Calculated properties

At the LAK on r²SCAN geometries level, a Zn atom (bonded to 4 O; 3.98 Å from the defect) at interstitial H (charge -1; as H on metal; nearest metals In at 1.8 Å, Zn at 1.9 Å, Zn at 2.1 Å, Zn at 2.3 Å and In at 3.2 Å) in InGaZnO4 quenched into the amorphous state at 3 K ps⁻¹ (remark: such values missed their lab check; a learned potential made the glass; usually not the lowest form at this charge; includes a lasting rearrangement of the glass) shows a quadrupole coupling C_Q of ⁶⁷Zn of 14.1 MHz.